- W5Ta4Co (P4/mmm): PET-OMat-S (machine-learned potential) volume 16 Å³ per atom
- Sr$_2$BiI (P4/mmm, no. 123), cell parameters taken from Ca$_2$BiI: WC bulk modulus 53 GPa
- Cd$_2$Ge$_2$Sb$_3$P (C2, no. 5), cell parameters taken from Zn$_2$Ge$_2$Sb$_3$P: DFT-r2SCAN calculated smallest direct gap 0.569 eV
- Mg$_2$VO$_3$ (Immm, no. 71): DFT-PBEsol electron effective mass 0.39 electron masses
- Ru$_2$RhNi$_2$Al$_5$ (R$\bar{3}$m, no. 166): r2SCAN+rVV10 density of states within about 0.2 eV of the Fermi level 0.346 states/eV per atom
- As$_3$Te$_2$S$_2$ (C2/m, no. 12): DFT-PBEsol volume 25 Å³ per atom
- NiN$_4$H$_6$O$_4$ (C2/m, no. 12), P = 6 GPa: vdW-DF-cx (remark: doubtful) hole mass (harmonic mean over directions) 7.001 m_e
- GaAlBP3 (Cm): r2SCAN+D3(BJ) (remark: doubtful: it includes the strain energy of another functional's geometry) formation energy -0.4 eV per atom